DFT results

Task: estimate the r2SCAN+rVV10 result for the silver indium zirconium bromide AgInZrBr$_6$ (space group No. 163).
Answer: E$_{form}$ -1.1 eV per atom

Q: What does r2SCAN give for Ti$_3$Pd$_2$Zn intermetallic (space group No. 99)?
A: The E$_{form}$ is -0.5 eV per atom.

Q: What does r2SCAN give for the thallium palladium plutonium sulfide TlPdPuS$_3$ (space group No. 63)?
A: The E$_{form}$ is -1.1 eV per atom.

Task: estimate the r2SCAN+U+rVV10 result for Mn$_2$Tl$_3$Br$_3$Cl$_4$ (space group No. 71).
Answer: E$_{form}$ -1.3 eV per atom